Simulation summary

crystal; case; method; heat of solution of Cr on V's site [eV]; heat of solution of Cr on V's site at saturation [eV]; change of volume by one atom of Cr on V's site [Å³]
trigonal V₆C₅; Cr at infinite dilution; DFT-r2SCAN; 0.12; 0.12; -0.2